PbSSeSn (R3m), Pb-site Bi, 1 of 7 replaced by r2SCAN meta-GGA (remark: doubtful: it includes the strain energy of another functional's geometry) -> substitution energy 1.28 eV
CdGa2PdSr (P4/nmm) by PET-OMAD-S (machine-learned potential) -> volume 21.2 Å³/atom